{"formula": "InTa3Se6", "sg": "P63/mcm, No. 193", "xc": "r2SCAN+rVV10", "ratio of absorption cross-section to particle volume for a small sphere suspended in water at wavelengths of 400 to 700 nm [μm²/μm³]": 7.3, "ratio of absorption cross-section to particle volume for a small sphere suspended in water at wavelengths of 700 to 1350 nm [μm²/μm³]": 2.5}
{"formula": "YMgRh2Si2", "sg": "P-3m1, No. 164", "xc": "r²SCAN", "Re(ε) at 633 nm": 3.6, "imaginary permittivity ε″ at 633 nm": 12}
{"formula": "LaPt2Ge2", "sg": "P21/c, No. 14", "xc": "r²SCAN", "PDOS(E_F) of lanthanum 5d orbitals per eV per atom of La": 0.55, "PDOS(E_F) of lanthanum 4f orbitals per eV per atom of La": 0.076, "PDOS(E_F) of platinum 5d orbitals per eV per atom of Pt": 0.22, "PDOS(E_F) of germanium 4s orbitals per eV per atom of Ge": 0.053, "PDOS(E_F) of germanium 4p orbitals per eV per atom of Ge": 0.29}
{"formula": "TlCeIn2Cl6", "sg": "R3, No. 146", "xc": "r2SCAN+U shifted to the HSE06 gap", "refractive index at 589 nm (E ⊥ c)": 1.84, "RI at 589 nm (along c)": 1.82}
{"formula": "Sc2Ir5GeSi2", "sg": "P4/mbm, No. 127", "xc": "r²SCAN", "L* value": 75, "a* value": 2, "b*": 4, "metric chroma C*_ab": 5}
{"formula": "La2W3Si4", "sg": "P21/c, No. 14", "xc": "r²SCAN", "atomic volume [Å3/atom]": 18.1}
{"formula": "Ba5SrS6", "sg": "C2/m, No. 12", "xc": "r2SCAN+rVV10", "electron occupation of the 5p subshell per barium atom": 6.0, "occupied Ba 5p band centre relative to the VBM [eV]": -11.50, "electron occupation of the 3p subshell per sulfur atom": 5.5, "occupied S 3p band centre relative to the VBM [eV]": -0.79}
{"formula": "TaAl4", "sg": "I4/m, No. 87", "xc": "r²SCAN", "mean Bader basin volume V_Bader of Ta [Å³]": 23.5, "mean Bader basin volume V_Bader of Al [Å³]": 14.1}
{"formula": "TaAuAl", "sg": "I4mm, No. 107", "xc": "r²SCAN", "EFG V_zz (Ta) [×10²¹ V/m²]": 15.4, "asymmetry parameter of the electric field gradient at Ta": 0.00, "absolute value of eQV_zz/h at the tantalum nucleus [MHz]": 1181, "highest Ta NQR frequency [MHz]": 253, "EFG V_zz (Al) [×10²¹ V/m²]": -1.00, "asymmetry parameter of the electric field gradient at Al": 0.00}
{"formula": "Au2Zn2Al", "sg": "Pmmn, No. 59", "xc": "r²SCAN", "Au–Zn nearest-neighbor distance [Å]": 2.58, "Au–Al nearest-neighbor distance [Å]": 2.59}
{"formula": "Y3Ge6N11", "sg": "P4bm, No. 100", "xc": "r²SCAN", "electron DOS effective mass [m_0]": 0.63, "N_c at room temperature [cm^-3]": 1.3e+19, "energy offset of the second conduction band from the first [eV]": 0.10, "effective hole mass [m_0]": 2.4, "valence band DOS mass [m_0]": 2.7, "effective DOS N_v (T = 300 K) [cm^-3]": 1.1e+20}
{"formula": "Fe2Rh3Ir4", "sg": "C2/m, No. 12", "xc": "r²SCAN", "atomic volume [Å3/atom]": 13.8}
{"formula": "C14H18CuMo4N10O13", "sg": "P-1, No. 2", "xc": "r2SCAN+rVV10", "intralayer electron effective mass [m_0]": 8.2, "electron DOS effective mass [m_0]": 6.2, "N_c at room temperature [cm^-3]": 3.9e+20, "energy separation to the next conduction band of the same spin [eV]": 0.53, "separation between the spin-up and spin-down conduction band minima [eV]": 0.61, "effective hole mass [m_0]": 31}
{"formula": "ZrPtCu", "sg": "I4mm, No. 107", "xc": "r²SCAN", "compression modulus [GPa]": 169}
{"formula": "MgAu5Ga", "sg": "P4/mmm, No. 123", "xc": "r²SCAN", "Fermi-level density of states g(E_F) in the presence of SOC [per eV per atom]": 0.31}
{"formula": "ThMg3Rh4", "sg": "R-3m, No. 166", "xc": "r²SCAN", "Mg–Rh nearest-neighbor distance [Å]": 2.63, "Th–Rh nearest-neighbor distance [Å]": 2.75}
{"formula": "CaRhPd2Ga4", "sg": "R-3m, No. 166", "xc": "r²SCAN", "Pd–Ga nearest-neighbor distance [Å]": 2.57, "Rh–Ga nearest-neighbor distance [Å]": 2.59, "Ca–Ga nearest-neighbor distance [Å]": 3.09}
{"formula": "BaGa2Sb2", "sg": "Pnma, No. 62", "xc": "r2SCAN+rVV10 shifted to the HSE06 gap", "calculated excess of the optical onset over the energy gap [eV]": 0.09, "E_onset (direct absorption, α = 10/μm) [eV]": 1.48, "linear absorption coefficient (direct transitions, 589 nm) [per μm]": 22, "ideal solar cell efficiency for a 0.5 μm thick absorber with direct absorption only [%]": 11.0}
{"formula": "K2TlUBr8", "sg": "P2/m, No. 10", "xc": "r2SCAN+U", "energy separation to the next valence band of the same spin [eV]": 0.17}
{"formula": "PdSn2", "sg": "I41/acd, No. 142", "xc": "r²SCAN", "ħω_p (intraband, unscreened) [eV]": 4.98, "lowest principal unscreened plasma frequency [eV]": 3.72, "lowest plasmon energy [eV]": 13.82, "−ε′/ε″ (633 nm)": 0.09, "solar absorptivity of the opaque material [%]": 34, "T_lum (film thickness 10 nm) [%]": 13}
{"formula": "FeCoP4", "sg": "P2/m", "xc": "r²SCAN", "mean Bader basin volume V_Bader of Fe [Å³]": 9.4, "mean Bader basin volume V_Bader of Co [Å³]": 9.8, "mean Bader basin volume V_Bader of P [Å³]": 14.4}
{"formula": "Sr4MnP4", "sg": "P42/nmc", "xc": "r2SCAN+rVV10", "magnetization M [μB per atom]": 0.33}
{"formula": "CuPtF6", "sg": "Cc, No. 9", "xc": "r²SCAN", "effective DOS N_v (T = 300 K) [cm^-3]": 1.3e+21, "energy separation to the next valence band of the same spin [eV]": 0.00, "absolute energy difference between the majority- and minority-spin VBMs [eV]": 0.42}
{"formula": "CdWSbO6", "sg": "P42nm", "xc": "r2SCAN+U", "atomic volume [Å3/atom]": 12.2}